| Compound | Space group | Case | Method | Remark | Result |
|---|---|---|---|---|---|
| Nb3TiO8 | Cmmm | (010)-oriented surface, 6.9 Å film | PW91 | doubtful: it includes the strain energy of another functional's geometry | surface energy 0.7 J/m² |
| Cd2Mn3Te5 | R3m | (11-20) surface, 4.5 Å film | PET-OMat-S (machine-learned potential) | not the ground state | surface energy 0.2 J/m² |
| Pb2HfTiO6 | P4mm | neutral O vacancy (next to 1 Hf), 30-atom cell | DFT-PBEsol | - | calculated largest gap near E_F 1.172 eV; calculated energy of the lowest unoccupied state relative to the highest occupied state 0.848 eV |
| KCuS2 | Cmcm | (100) surface, 8.1 Å film | DFT-PBEsol | - | electron affinity χ 4.4 eV |
| PbSnO2 | Pmm2 | neutral Pb vacancy (site 1 of 2), 24-atom cell, from the pure elements | r2SCAN+rVV10 | doubtful: it includes the strain energy of another functional's geometry | energy of formation 2.9 eV |
| Cu2Zn | Cmcm | (001)-oriented surface, 9.2 Å film | revPBE+D3(BJ) | doubtful: it includes the strain energy of another functional's geometry | surface energy 2.6 J/m² |
| CuPt-ordered Ga0.5Al0.5As | R3m | (11-20)-oriented surface, 4.0 Å film | DFT-PBE | - | valence band maximum below the vacuum level 5.4 eV |
| IrSnO4 | Cmmm | - | DFT-PBE | - | E_f -1.1 eV per atom |
| MoGe | P6/mmm | - | revPBE | - | DOS near E_F (about ±0.2 eV) 0.594 states/eV per atom |
| Bi2OS2 | P4/nmm | two-dimensional (2D) nanosheet, 2 layers | HSE06@PBE | - | electron affinity χ 4.2 eV |
| NbO | Pm-3m | (110) surface, 6.9 Å film | MACE-MPA-0 (machine-learned potential) | - | surface energy 2.1 J/m² |
| MgFe2SnO6 | R3 | - | RPBE | - | largest single-site spin moment (m_max) 3.734 Bohr magnetons |
| ZrTi2N3 | P-3m1 | (10-10) surface, 5.3 Å film | DFT-PBEsol | - | average nearest-neighbour interatomic distance 1.944 angstrom; geometric slab thickness excluding atomic radii 4.148 angstrom; minimum atomic pair distance r_min 1.905 angstrom |
| Ti3V2Si3 | P63/mcm | neutral Ti-on-V antisite, 32-atom cell | DFT (r2SCAN) | - | DOS near E_F (about ±0.4 eV) 0.610 states/eV per atom |
| ordered Hf0.5Zr0.5Si | P2_1/m | (010)-oriented surface, 7.6 Å film | PW91 | - | WF 3.3 eV |
| In2Sb2TeSe5 | - | sheet | DFT (LDA) | doubtful | valence band maximum below the vacuum level 5.6 eV |
| Ga8PAs7 | Pm | Ge substituting for Ga (site 5 of 8), 12.5% Ge | MS2 | - | calculated energy of the lowest unoccupied state relative to the highest occupied state 0.000 eV |
| Cd2ZnS2Se | Cm | (010)-oriented surface, 4.0 Å film | PET-MAD-S 1.6 (machine-learned potential) | - | surface energy 0.4 J/m² |
| ilmenite-type magnesium metagermanate | R-3 | (11-20)-oriented surface, 9.8 Å film | HSE06@PBE | - | valence band maximum below the vacuum level 8.3 eV |
| HfZrSi2O8 | I-4m2 | neutral Si vacancy (site 1 of 2), 36-atom cell | DFT-PBEsol | - | net magnetic moment of the simulation cell (spin only) 4 Bohr magnetons; largest single-site spin moment (m_max) 0.799 Bohr magnetons |
| WSiC2 | P6_3mc | (11-20)-oriented surface, 7.8 Å film | DFT-PBE | - | WF 4.6 eV |
| Sc4MgZnO8 | F-43m | - | DFT-PBEsol | - | E_f -3.2 eV per atom |
| copper chromium diselenide (CuCrSe2) | R3m | (11-20)-oriented surface, 3.6 Å film | DFT (LDA) | - | DOS near E_F (about ±0.2 eV) 0.438 states/eV per atom; largest single-site spin moment (m_max) 2.826 Bohr magnetons |
| YNi2B2C | I4/mmm | - | RPBE | - | DOS near E_F (about ±0.2 eV) 0.475 states/eV per atom |